CuPdZn (No. 11) by DFT (r2SCAN) => permittivity at 633 nm (ε1) -7.7, permittivity at 633 nm (ε2) 13
BaIn2Sb2 (No. 166) by r2SCAN+rVV10 => permittivity at 633 nm (ε1) 16, permittivity at 633 nm (ε2) 12
CaNi9Si3 (No. 12) by DFT (r2SCAN) => permittivity at 633 nm (ε1) -7.6, permittivity at 633 nm (ε2) 20
Ga3AsTe3 (Cm) by r2SCAN+rVV10 => permittivity at 633 nm (ε1) 15, permittivity at 633 nm (ε2) 3.9
Ga3IrSr2 (No. 194) by DFT (r2SCAN) => permittivity at 633 nm (ε1) 4.3, permittivity at 633 nm (ε2) 17
Ca4Ni (No. 221) by DFT (r2SCAN) => permittivity at 633 nm (ε1) -7.8, permittivity at 633 nm (ε2) 8.4
CuGeTa (No. 62) by DFT (r2SCAN) => permittivity at 633 nm (ε1) 6.0, permittivity at 633 nm (ε2) 19
NbNiRuZn (No. 119) by DFT (r2SCAN) => permittivity at 633 nm (ε1) 9.6, permittivity at 633 nm (ε2) 35